First-principles data

[r2SCAN] PrBi2O4Cl (P4/mmm), evaluated at temperature T = 300 K: lattice thermal conductivity (a) = 7.4 W/(m K), lattice thermal conductivity (b) = 7.4 W/(m K), lattice thermal conductivity (c) = 1.0 W/(m K)
[r2SCAN] Ti5Sn3 (P63/mcm), evaluated at temperature T = 300 K (remark: metallic, and in good metals electrons carry most of the heat; the lattice part leaves out scattering by electrons, so may be too high): lattice thermal conductivity = 5.9 W/(m K), isotopically pure lattice thermal conductivity = 6.2 W/(m K), lattice thermal conductivity in 100 nm grains = 4.3 W/(m K), lattice thermal diffusivity = 2.9 mm²/s, isochoric heat capacity = 2.03 MJ/(m³ K), heat capacity weighted anharmonic linewidth percent of frequency = 0.76